Simulation summary

When an additional tin atom in the amorphous TiO2 matrix (mean of per-cell minimum-energy sites) is calculated with DD-PBE0 on r²SCAN geometries (remark: not checked against measurements; a learned potential made the glass; a charge between them is left out, as it didn't stay on the guest), the charge-state transition level (+4/+2) referenced to the VBM is 2.98 eV.
When an arsenic interstitial in ordered Mg0.25Zn0.75Se (space group No. 215) (ordered alloy) is calculated with DD-RSH-CAM (remark: a lower state may be missing; this method missed its lab check), the charge-state transition level (+1/−1) referenced to the VBM is 2.13 eV and the charge-state transition level (+1/−1) under the CBM is 1.24 eV.
We ran r2SCAN on a defect pair of a tin-on-gallium substitution and a hydrogen interstitial in GaN (N↑ − N↓ equivalent to 1 μB at q = +1 and 0 μB at q = 0, higher-lying local minimum at q = 0) (remark: one charge is never the lowest (negative U); this method missed its lab check) and found that its charge-state transition level (+1/0) referenced to the VBM is 1.57 eV and its charge-state transition level (+1/0) under the CBM is 0.80 eV.
We ran DD-RSH-CAM on a titanium interstitial in zircon-type HfSiO4 (remark: a lower state may be missing; less sure for a partly filled d or f shell; this method missed its lab check) and found that its charge-state transition level (+1/−1) referenced to the VBM is 6.61 eV, its charge-state transition level (+1/−1) under the CBM is 2.28 eV, its charge-state transition level (−1/−2) referenced to the VBM is 6.91 eV and its charge-state transition level (−1/−2) under the CBM is 1.99 eV.
We ran HSE06 on a sulfur-on-oxygen substitution in ordered Hf0.5Zr0.5O2 (space group No. 7) (O position, neighbour shell 1 Hf + 2 Zr averaging 2.11 Å, spin moment 0 μB at q = 0, 1 μB at q = -1, metastable at q = 0) and found that its charge-state transition level (0/−1) referenced to the VBM is 5.29 eV and its charge-state transition level (0/−1) under the CBM is 0.33 eV.
When Pt on Al's site in zinc-blende AlP (space group F-43m) is calculated with HSE06 (remark: spin-orbit coupling matters here, and is left out; less sure for a partly filled d or f shell), the charge-state transition level (+1/0) referenced to the VBM is 0.75 eV, the charge-state transition level (+1/0) under the CBM is 1.53 eV, the charge-state transition level (0/−1) referenced to the VBM is 1.20 eV and the charge-state transition level (0/−1) under the CBM is 1.08 eV.
When an arsenic-on-oxygen substitution in sapphire (Al2O3) (N↑ − N↓ equivalent to 0 μB at q = +3 and 1 μB at q = +2, higher-lying local minimum at q = +3) is calculated with HISS (remark: it has rearranged away from the named sites; one charge is never the lowest (negative U); this method missed its lab check), the charge-state transition level (+3/+2) referenced to the VBM is 3.63 eV and the charge-state transition level (+3/+2) under the CBM is 5.82 eV.
We ran DD-r²SCAN on a defect pair of a carbon-on-oxygen substitution and a strontium-on-hafnium substitution in ferroelectric orthorhombic HfO2 (lowest formation energy configuration for each q) (remark: not checked against measurements) and found that its charge-state transition level (+1/0) referenced to the VBM is 3.82 eV, its pressure coefficient of ε(+1/0) − E_V is -8 meV/GPa and its pressure coefficient of E_C − ε(+1/0) is 19 meV/GPa.
When a bismuth-on-cadmium substitution in cadmoselite (CdSe) is calculated with HSE06 + a hydrogenic model with r²SCAN's band mass (remark: spin-orbit coupling matters here, and is left out), the charge-state transition level (+1/0) referenced to the VBM is 1.57 eV and the charge-state transition level (+1/0) under the CBM is 0.02 eV.
We ran r2SCAN on Be on Al's site in wurtzite AlN (space group P63mc) (net spin 1 μB at charge 0 and 0 μB at charge -1) (remark: this method missed its lab check) and found that its charge-state transition level (0/−1) referenced to the VBM is 0.52 eV and its charge-state transition level (0/−1) under the CBM is 4.39 eV.